DFT results

| Compound | Symmetry | Case | Method | Result |
|---|---|---|---|---|
| CsSrH3 | Pm-3m | gap: HSE06, wavelength: 589, thickness: 500 | r2SCAN+rVV10 | calculated Kane energy at the minimum direct band gap 2.18 eV |
| O-bridged dimer of Cl-terminated Si (left) and H-terminated Si(O) (right) | - | - | r2SCAN ΔSCF with a full core hole | O 1s core-level shift -0.57 eV; Si 2p CLS (left atom) 1.75 eV |
| NiRhP | P4/nmm | (111) surface, no spin | r2SCAN+rVV10 | vacuum work function 5.1 eV |
| niobium diphosphide | Cmc2₁ | (010) surface | DFT (r2SCAN) | vacuum work function 5.4 eV |